Crystal, Case, Method, Remark, Result
gas-phase abstraction Ru(CH2CHCHCH2)(PhEt) + Cl → Ru(cyclo[C(CH2CH2)CHCHCHCHCH])(CH2CHCHCH2) + HCl, PhEt: ethylbenzene, ωB97M-V//ωB97X-D3(BJ), this method missed its lab check on activation energies; the saddle lies below the separated products, "activation enthalpy at 298 K (from separated reactants, doublet path) -14.5 kJ/mol"
gas-phase reaction Mo(cyclo[CH2CHCHCHCHCHCH])(CO)2 + C6H5OH → MoH(cyclo[CH2CHCHCHCHCHCH])(OC6H5)(CO)2, "second reactant: a molecular model of a phenolic hydroxyl; surface modeled: an oxidised carbon mask, or a resist", ωB97M-V//ωB97X-D3(BJ), not checked against measurements, "activation enthalpy at 298 K (from separated reactants, singlet path) 2.7 kJ/mol"